Au4CoCuSn2 (I4mm, #107) by DFT (PBEsol) (remark: doubtful: the cell and its end members may not have kept one structure) → energy of mixing from Au2CuSn and Au2CoSn in the P4mm structure 21.48 meV/atom
Fe3Co5 (Amm2, #38) by PET-OMat-S (machine-learned potential) → volume 10.8 Å³/atom